crystal, case, method, new O-Cl bond length in the product [Å]
α-cristobalite SiO2(101) with 4.9 Cl per nm², "etch step (*O)SiCl3 + Cl2(g) → *OCl + SiCl4(g) (Cl2 breaking the last Si-O back bond; once the site has reacted with 2 HCl), 1.63 nm² cell", r2SCAN+rVV10, 1.69